Relaxed structures from a DFT study of 4H-SiC (P63mc) with Se on 1.56% of the C sites (7.6×10²⁰ cm⁻³); periodic array of neutral dopants, site beside 4 Si (hexagonal), at the undoped r2SCAN lattice

They can include metastable forms, forms that only their symmetry keeps from distorting, and reference structures, such as a clean host or a free molecule. Many lattices were held, and may come from another functional.

A doped cell (63 C, 1 Se and 64 Si atoms), relaxed in r2SCAN on the undoped crystal's lattice:
128
Lattice="0 0 10.0772 12.3113 0 0 -6.1556 10.6619 0" pbc="T T T"
Si 6.145 0.002 0.008
Si 4.622 2.669 0.003
Si 7.692 2.675 0
Si -0.001 5.328 0.005
Si 3.075 5.321 0.008
Si 6.162 5.324 0
Si -1.542 7.997 0.005
C 0.023 0.013 1.831
C 9.208 0.012 1.847
C 4.615 7.969 1.847
C 3.08 0.004 1.882
C 6.151 0.002 1.893
C 1.543 2.666 1.882
C 4.624 2.669 1.882
C 7.691 2.668 1.887
C 10.767 2.668 1.883
C -3.078 5.331 1.887
C 0.002 5.33 1.893
C 3.077 5.326 1.893
C 6.156 5.327 1.887
C -1.539 7.998 1.893
C 1.539 7.996 1.893
C 7.694 7.991 1.883
Si 4.619 9.775 2.221
Si 0.002 1.788 2.509
Si 3.087 1.782 2.518
Si 6.151 1.78 2.522
Si 9.229 1.789 2.508
Si -1.538 4.444 2.522
Si 1.537 4.433 2.535
Si 4.617 4.437 2.522
Si 7.697 4.444 2.518
Si -3.076 7.108 2.522
Si -0.006 7.104 2.526
Si 3.07 7.096 2.513
Si 6.164 7.098 2.508
Si -4.606 9.77 2.509
Si -1.548 9.777 2.535
Si 1.525 9.773 2.513
C -0.01 1.844 4.379
C 3.119 1.8 4.391
C 6.157 1.78 4.417
C 9.207 1.812 4.412
C -1.542 4.445 4.415
C 1.537 4.426 4.422
C 4.62 4.442 4.417
C 7.7 4.446 4.412
C -3.077 7.104 4.415
C -0.006 7.105 4.417
C 3.05 7.067 4.413
C 6.173 7.067 4.412
C -4.564 9.731 4.379
C -1.554 9.78 4.422
C 1.49 9.77 4.413
Se 4.716 9.831 4.459
Si 6.106 0.003 5.043
Si -1.532 2.674 5.039
Si 4.62 2.667 5.039
Si 7.673 2.691 5.043
Si -3.07 5.336 5.041
Si 0.005 5.321 5.041
Si 3.056 5.286 5.043
Si 6.167 5.299 5.043
Si -4.606 7.998 5.039
Si -1.545 8.006 5.041
Si 1.522 7.987 5.047
Si 3.05 0.047 5.079
Si 8.978 0.139 5.139
Si 1.565 2.618 5.079
Si 4.609 7.706 5.139
Si 0.574 0.331 5.284
C 6.155 0.003 6.93
C -1.536 2.667 6.926
C 4.618 2.666 6.933
C 7.692 2.673 6.929
C -3.077 5.331 6.927
C -0.004 5.334 6.929
C 3.08 5.329 6.93
C 6.161 5.325 6.929
C -4.614 7.998 6.926
C -1.538 7.991 6.929
C 1.533 7.993 6.928
C 9.201 0.015 6.964
C 1.548 2.718 6.962
C 4.613 7.961 6.964
C -3.028 10.644 6.962
C 6.137 10.651 7.01
Si 1.576 0.91 7.487
Si 4.624 0.885 7.575
Si 7.662 0.907 7.579
Si 10.772 0.895 7.562
Si 0.01 3.564 7.568
Si 3.078 3.562 7.575
Si 6.154 3.553 7.562
Si 9.235 3.558 7.557
Si -1.537 6.22 7.556
Si 1.536 6.21 7.561
Si 4.616 6.182 7.579
Si 7.698 6.219 7.557
Si -3.064 8.889 7.568
Si -0.01 8.887 7.561
Si 3.065 8.877 7.556
Si 6.161 8.882 7.562
C 1.564 0.903 9.427
C 10.767 0.895 9.449
C 3.076 8.884 9.444
C 6.159 8.877 9.449
C 4.623 0.895 9.463
C 7.676 0.9 9.455
C -0.002 3.555 9.461
C 3.087 3.556 9.463
C 6.159 3.556 9.452
C 9.231 3.556 9.451
C -1.537 6.22 9.455
C 1.54 6.218 9.457
C 4.617 6.198 9.455
C 7.695 6.217 9.451
C -3.078 8.883 9.461
C -0.001 8.887 9.457
Si 0.034 0.02 10.017
Si 9.216 0.015 10.035
Si 4.621 7.974 10.035
Si 3.077 0.008 10.072
Si -1.541 2.672 10.074
Si 1.546 2.661 10.072
Si -3.076 5.332 10.075
Si -4.612 7.991 10.074
Si 1.535 7.994 10.076

A doped cell (63 C, 1 Se and 64 Si atoms), relaxed in r2SCAN on the undoped crystal's lattice:
128
Lattice="0 0 10.0772 12.3113 0 0 -6.1556 10.6619 0" pbc="T T T"
Si 4.619 2.667 0.01
Si 7.693 2.662 0.009
Si -3.078 5.331 0
Si 0.004 5.339 0.003
Si 3.079 5.338 0.016
Si 6.152 5.332 0.009
Si -1.53 7.996 0.003
Si 0.006 10.659 0.016
C 9.18 0.06 1.841
C 4.642 7.921 1.841
C 3.127 0.006 1.885
C -1.557 2.708 1.887
C 1.569 2.705 1.885
C 4.623 2.669 1.895
C 7.691 2.673 1.895
C -0.005 5.325 1.891
C 6.161 5.323 1.895
C 9.228 5.328 1.886
C 3.08 5.351 1.898
C -4.589 7.959 1.887
C -1.547 7.995 1.891
C 1.483 7.964 1.852
Se 6.053 10.603 1.906
C 0.018 10.653 1.898
Si 3.094 1.786 2.526
Si 6.162 1.767 2.522
Si 9.222 1.782 2.514
Si 7.687 4.438 2.523
Si -1.551 4.472 2.52
Si 1.562 4.485 2.519
Si 4.611 4.453 2.522
Si -3.059 7.083 2.52
Si -0.012 7.101 2.503
Si 6.154 7.096 2.514
Si 3.05 7.175 2.54
Si 1.583 9.716 2.54
Si -1.491 9.772 2.519
Si 0.007 2.065 2.609
Si -4.364 9.636 2.609
Si 4.036 9.438 2.72
C 0.001 1.809 4.445
C 3.078 1.777 4.42
C 6.155 1.776 4.418
C 9.233 1.774 4.415
C -1.544 4.449 4.413
C 1.537 4.447 4.413
C 4.616 4.442 4.418
C 7.694 4.442 4.417
C -3.075 7.101 4.413
C -0.005 7.105 4.406
C 3.068 7.088 4.434
C 6.153 7.109 4.415
C -4.588 9.758 4.445
C -1.536 9.77 4.413
C 1.516 9.775 4.434
C 4.585 9.755 4.471
Si 6.15 0.002 5.048
Si 4.623 2.669 5.041
Si 7.691 2.665 5.038
Si 10.752 2.682 5.048
Si -0.001 5.337 5.037
Si 3.077 5.325 5.048
Si 6.153 5.328 5.038
Si 9.23 5.329 5.043
Si -1.534 7.992 5.037
Si 1.535 7.994 5.042
Si 7.699 7.971 5.048
Si 6.148 10.658 5.016
Si 3.103 0.003 5.053
Si 1.554 2.686 5.053
Si 4.599 7.971 5.065
Si 3.047 10.659 5.065
C 0.004 0.002 6.914
C 3.092 -0.001 6.927
C 6.149 0.004 6.933
C 9.215 0.002 6.937
C -1.544 2.679 6.923
C 1.545 2.678 6.927
C 4.618 2.666 6.931
C 7.693 2.667 6.928
C -3.078 5.331 6.931
C -0.001 5.332 6.926
C 3.078 5.323 6.933
C 6.156 5.329 6.928
C -4.608 7.985 6.923
C -1.538 7.995 6.926
C 1.534 7.994 6.932
C 4.61 7.98 6.937
Si 1.565 0.903 7.517
Si 10.748 0.903 7.515
Si 6.156 8.857 7.515
Si 4.626 0.893 7.569
Si 7.681 0.893 7.566
Si 0 3.561 7.557
Si 3.087 3.559 7.569
Si 6.156 3.554 7.564
Si 9.225 3.557 7.563
Si -1.538 6.22 7.56
Si 1.541 6.216 7.56
Si 4.614 6.205 7.566
Si 7.693 6.211 7.563
Si -3.072 8.882 7.557
Si -0.001 8.889 7.56
Si 3.071 8.881 7.566
C 1.57 0.907 9.41
C 7.686 0.894 9.448
C 10.755 0.906 9.399
C 1.541 6.213 9.447
C 4.617 6.209 9.448
C -0.004 8.89 9.447
C 6.162 8.861 9.399
C 4.623 0.891 9.46
C 0.001 3.557 9.451
C 3.083 3.558 9.46
C 6.157 3.555 9.458
C 9.231 3.555 9.455
C -1.539 6.219 9.454
C 7.694 6.217 9.455
C -3.075 8.885 9.451
C 3.076 8.884 9.457
Si 0.006 0.003 9.742
Si 9.22 0.008 10.067
Si -1.539 2.676 10.069
Si 1.545 2.681 10.07
Si -4.608 7.991 10.069
Si 1.522 7.987 10.074
Si 4.617 7.981 10.067
Si -3.061 10.66 10.07

A doped cell (63 C, 1 Se and 64 Si atoms), relaxed in r2SCAN on the undoped crystal's lattice:
128
Lattice="0 0 10.0772 12.3113 0 0 -6.1556 10.6619 0" pbc="T T T"
Si 3.086 0.001 0.002
Si 6.147 0.001 0.002
Si 1.544 2.672 0.002
Si 4.617 2.665 0.003
Si 7.69 2.672 0.002
Si -3.077 5.331 0.001
Si 0 5.331 0.001
Si 3.075 5.323 0.002
Si 6.159 5.323 0.002
Si -1.539 7.996 0.001
C 0.026 0.015 1.843
C 9.208 0.015 1.843
C 4.617 7.967 1.843
C 3.081 0.002 1.889
C 6.152 0.002 1.889
C -1.539 2.667 1.889
C 1.542 2.667 1.889
C 4.617 2.665 1.886
C 7.691 2.667 1.889
C -3.078 5.331 1.89
C 0 5.331 1.89
C 3.078 5.327 1.889
C 6.156 5.327 1.889
C -4.615 7.996 1.889
C -1.539 7.996 1.89
C 1.538 7.996 1.889
Si 4.617 9.773 2.198
Si 0.005 1.789 2.508
Si 3.082 1.779 2.521
Si 6.151 1.779 2.521
Si 9.228 1.789 2.508
Si -1.539 4.447 2.522
Si 1.538 4.443 2.522
Si 4.617 4.437 2.521
Si 7.696 4.443 2.522
Si -3.074 7.106 2.522
Si -0.004 7.106 2.522
Si 3.07 7.097 2.508
Si 6.164 7.097 2.508
Si -4.604 9.772 2.508
Si -1.539 9.772 2.522
Si 1.526 9.772 2.508
C 0.016 1.826 4.406
C 3.086 1.782 4.414
C 6.148 1.782 4.414
C 9.218 1.826 4.406
C -1.539 4.445 4.414
C 1.536 4.444 4.415
C 4.617 4.433 4.414
C 7.697 4.444 4.415
C -3.075 7.106 4.414
C -0.003 7.106 4.414
C 3.043 7.07 4.406
C 6.191 7.07 4.406
C -4.566 9.762 4.406
C -1.539 9.77 4.415
C 1.488 9.762 4.406
Se 4.617 9.773 4.451
Si 3.108 0.01 5.049
Si 6.126 0.01 5.049
Si -1.539 2.681 5.046
Si 1.562 2.686 5.049
Si 4.617 2.665 5.043
Si 7.671 2.686 5.049
Si -3.075 5.333 5.043
Si -0.003 5.333 5.043
Si 3.071 5.3 5.049
Si 6.162 5.3 5.049
Si -4.603 7.989 5.046
Si -1.539 7.993 5.043
Si 1.525 7.989 5.046
Si 0.331 0.191 5.176
Si 8.902 0.191 5.176
Si 4.617 7.614 5.176
C -1.539 2.667 6.927
C 1.544 2.678 6.934
C 4.617 2.665 6.933
C 7.69 2.678 6.934
C -3.077 5.332 6.928
C -0.001 5.332 6.928
C 3.07 5.321 6.934
C 6.164 5.321 6.934
C -4.615 7.995 6.927
C -1.539 7.995 6.928
C 1.537 7.995 6.927
C -3.065 10.66 6.934
C -0.013 10.66 6.934
C 0.022 0.013 6.977
C 9.212 0.013 6.977
C 4.617 7.971 6.977
Si 1.574 0.909 7.566
Si 4.617 0.886 7.568
Si 7.659 0.909 7.566
Si 10.772 0.895 7.561
Si 0.006 3.56 7.561
Si 3.076 3.555 7.568
Si 6.158 3.555 7.568
Si 9.227 3.56 7.561
Si -1.539 6.219 7.554
Si 1.536 6.211 7.561
Si 4.617 6.179 7.566
Si 7.697 6.211 7.561
Si -3.069 8.887 7.561
Si -0.009 8.887 7.561
Si 3.072 8.882 7.561
Si 6.161 8.882 7.561
C 10.772 0.894 9.446
C 3.073 8.882 9.446
C 6.161 8.882 9.446
C 1.56 0.901 9.45
C 4.617 0.891 9.458
C 7.673 0.901 9.45
C 0.001 3.554 9.455
C 3.08 3.552 9.458
C 6.153 3.552 9.458
C 9.232 3.554 9.455
C -1.539 6.219 9.452
C 1.539 6.218 9.455
C 4.617 6.195 9.45
C 7.694 6.218 9.455
C -3.077 8.886 9.455
C -0.001 8.886 9.455
Si 0.022 0.013 10.03
Si 9.212 0.013 10.03
Si 4.617 7.971 10.03
Si -1.539 2.671 10.074
Si -4.612 7.993 10.074
Si 1.534 7.993 10.074
